Calculated properties

r2SCAN predicts that orthorhombic AgInS2 has an average electron effective mass of 0.15 mₑ. r2SCAN predicts that cubic perovskite SrGeO3 has an average electron effective mass of 0.19 mₑ. r2SCAN gives LaPO4 (I41/amd) an average electron effective mass of 9.76 mₑ. r2SCAN predicts that monoclinic NaBiO2 (C2/c) has an average electron effective mass of 0.42 mₑ. r2SCAN+rVV10 gives monoclinic YO(OH) (Pm) an average electron effective mass of 0.50 mₑ.